Formula; Space group; Case; Functional; Remark; Result
monoclinic S3SeTaW; Cm; Sb(Ta), Sb doping level: 16.7%; r2SCAN+D3(BJ); -; density of states within about 0.4 eV of the Fermi level 0.290 states/eV per atom
tetragonal Pd4Sc5Zn; P4/mmm; -; PET-MAD-S 1.6 (machine-learned potential); without LO-TO splitting; highest zone-center phonon 248 cm-1
orthorhombic MoNi2Pt; Pnma; Au(Pt), 1 of 8 replaced; HSE06; doubtful: it includes the strain energy of another functional's geometry; substitution energy 1.33 eV
BiCuSeTe; -; Se(Cu)^0 in a sheet, supercell size: 32 atoms, reference: pure elements; PBEsol+D3; doubtful: it includes the strain energy of another functional's geometry; formation energy 1.18 eV
tetragonal CrMn2Pt; P4/mmm; Cu(Mn), Cu doping level: 25%; v2-sregTM; doubtful; "density of states within about 0.4 eV of the Fermi level 0.542 states/eV per atom; spin polarisation near the Fermi level -58.07 %; net spin moment of the cell 3.606 μB; largest spin moment on one atom 3.169 μB"
monoclinic GeSi14Sn; Cm; V(Si)^0 (site 13 of 14), 48-atom host supercell; LDA; -; theoretical gap between filled and empty levels 0.000 eV
monoclinic RhSbSe4; C2/m; nanosheet, 1L; PET-MAD-S 1.6+D3(BJ) (machine-learned potential); -; formation energy -0.29 eV/atom
Ba2Pt6SiAs; R-3m; -; r²SCAN; -; formation energy -0.82 eV/atom
FeSi (iron monosilicide); -; (110) slab, thickness t ≈ 14 Å; HSE06; -; density of states within about 0.2 eV of the Fermi level 0.202 states/eV per atom
WRh2Co; -; (100) film, about 8 Å thick ({0001} on the underlying hexagonal axes), with Mo for the outermost Co; LDA; doubtful; work function 5.23 eV
tetragonal FeHf2In; P4/mmm; (110) surface plane, 8.6-Å-thick slab; r²SCAN; -; surface energy 1.55 J/m2
monoclinic ZnC4H2O4; C2/c; Si(C) (next to 1 H), 1 of 16 replaced; PBEsol; -; substitution energy 1.61 eV
EuRhSi3; I4mm; (100) surface, 6.2 Å film; PBEsol; -; "density of states within about 0.2 eV of the Fermi level 1.162 states/eV per atom; spin polarisation near the Fermi level 67.20 %; largest spin moment on one atom 6.742 μB"
orthorhombic Mo2Si3Ti3; Amm2; Sn(Si) (site 4 of 4), Sn doping level: 16.7%; SCAN+rVV10; -; density of states within about 0.4 eV of the Fermi level 0.661 states/eV per atom
rhombohedral Al2Bi2O7Sr; R32; Ge(Al), 1 of 8 replaced; LDA; doubtful: it includes the strain energy of another functional's geometry; substitution energy 4.58 eV
tetragonal NSb2Sr4; I4/mmm; (100) surface plane, 12.6-Å-thick slab; PBEsol; -; work function 3.39 eV